DFT results

At the r2SCAN meta-GGA level, tin replacing silicon at a (112)[1-10] symmetrical tilt boundary in C11b MoSi<sub>2</sub> (1.22 at/nm² of solute) (remark: not checked against measurements) shows a ΔE<sub>seg</sub>, most stable site, referenced to the like site in bulk MoSi<sub>2</sub> (negative for binding) of -0.81 eV.